## interstitial oxygen in the asymmetric Σ17 (1 -5 5)/(-7 -1 1) boundary with 61.9° misorientation in fluorite-structured CoSi2, number 2 of 77 candidate sites, most stable first, ranked by a machine-learned force field, solute areal density 0.99 nm⁻²
DFT-r2SCAN results
remark: may depend on the cell's size
smallest distance between an oxygen atom and any silicon atom: 1.73 Å
V_Voronoi(O solute): 12.4 Å3

## RhSi (Pnma), O trapped at a vacancy of Si, O next to 2 Si and 1 Rh
DFT-r2SCAN results
closest O-Si contact: 1.80 Å
closest O-Rh contact: 2.15 Å
O offset from the closest perfect-lattice Si position (a vacancy): 0.99 Å

## hexagonal Pd2Si (P-62m, hexagonal), O_i diffusion, at the top of the highest barrier on the 3D diffusion pathway, 1 Si and 1 Pd neighboring O
DFT-r2SCAN results
closest O-Si contact: 1.63 Å
closest O-Pd contact: 2.08 Å
shortest distance from O to any Si site of the undistorted host lattice: 1.48 Å

## orthorhombic SiTi (Pnma, orthorhombic), O_i diffusion, O at the maximum of the energy profile for [010] diffusion, with 1 Si and 2 Ti as neighbors
DFT-r2SCAN results
closest O-Si contact: 1.63 Å
closest O-Ti contact: 1.91 Å
shortest distance from O to any Si site of the undistorted host lattice: 1.24 Å
O hop length: 1.45 Å